Formula, System, Functional, Remark, Result
pristine α-Al2O3(0001), "ordered monolayer of the alcohol C4H10O (R-OH → RO* + H*, R = butyl, H* on a surface anion), 5.11 molecules per nm², 1 per cell", rev-vdW-DF2, not checked against measurements, reaction energy per molecule relative to the uncoated surface and gas-phase molecules (negative = favorable) -1.93 eV; energy change per unit area on reaction of the gas with the uncoated surface (negative if energy is released) -9.9 eV/nm²
bare Cu(111), "ordered monolayer of the alkyne C20H38 (R-C≡CH → RCC* + ½ H2, R = octadecyl), 3.64 molecules per nm², 1 per cell", optB88-vdW on rev-vdW-DF2 geometries, not checked against measurements, reaction energy per molecule relative to the uncoated surface and gas-phase molecules (negative = favorable) -2.74 eV
anatase-type TiO2 with a clean exposed (101) plane, "ordered monolayer of the thiol C6H6S (R-SH → RS* + H*, R = phenyl, H* on a surface anion), 3.45 molecules per nm², 2 per cell", r2SCAN+rVV10 on rev-vdW-DF2 geometries, not checked against measurements, reaction energy per molecule relative to the uncoated surface and gas-phase molecules (negative = favorable) -1.11 eV
clean Ru(0001), "ordered monolayer of the thiol C2H6S (R-SH → RS* + ½ H2, R = ethyl), 5.29 molecules per nm², 1 per cell", rev-vdW-DF2, not checked against measurements, reaction energy per molecule relative to the uncoated surface and gas-phase molecules (negative = favorable) -2.25 eV; energy change per unit area on reaction of the gas with the uncoated surface (negative if energy is released) -11.9 eV/nm²; bare-substrate work function 5.33 eV
bare W(110), "ordered monolayer of the thiol C4H10S (R-SH → RS* + ½ H2, R = butyl), 4.04 molecules per nm², 2 per cell", r2SCAN+rVV10 on rev-vdW-DF2 geometries, not checked against measurements, reaction energy per molecule relative to the uncoated surface and gas-phase molecules (negative = favorable) -2.86 eV; bare-substrate work function 5.02 eV
(001) face of bare monoclinic HfO2, "ordered monolayer of the amine C6H7N (R-NH2 → RNH2*, R = phenyl), 3.79 molecules per nm², 2 per cell", r2SCAN+rVV10 on rev-vdW-DF2 geometries, not checked against measurements, reaction energy per molecule relative to the uncoated surface and gas-phase molecules (negative = favorable) -1.84 eV
clean Co(0001), "ordered monolayer of the sulfonic acid C8H18O3S (R-SO3H → RSO3* + ½ H2, R = octyl), 3.17 molecules per nm², 1 per cell", BEEF-vdW on rev-vdW-DF2 geometries, not checked against measurements, reaction energy per molecule relative to the uncoated surface and gas-phase molecules (negative = favorable) -1.42 eV; bare-substrate work function 5.14 eV
bare Cu2O(111), "ordered monolayer of the amine C6H7N (R-NH2 → RNH2*, R = phenyl), 3.23 molecules per nm², 1 per cell", optB88-vdW on rev-vdW-DF2 geometries, not checked against measurements; a non-stoichiometric surface may be more stable; includes a rearrangement of the surface, reaction energy per molecule relative to the uncoated surface and gas-phase molecules (negative = favorable) -1.92 eV
bare Mo(110), "ordered monolayer of the phosphonic acid C12H11O3P (R-PO(OH)2 → RPO3H* + ½ H2, R = biphenyl-4-yl), 4.09 molecules per nm², 2 per cell", optB88-vdW on rev-vdW-DF2 geometries, not checked against measurements, reaction energy per molecule relative to the uncoated surface and gas-phase molecules (negative = favorable) -3.70 eV
(001) face of bare monoclinic WO3, "ordered monolayer of the phosphonic acid C12H11O3P (R-PO(OH)2 → RPO3H* + H*, R = biphenyl-4-yl, H* on a surface anion), 1.84 molecules per nm², 1 per cell", r2SCAN+rVV10 on rev-vdW-DF2 geometries, "not checked against measurements; protons moved, so the layer isn't quite the equation's product", reaction energy per molecule relative to the uncoated surface and gas-phase molecules (negative = favorable) -2.60 eV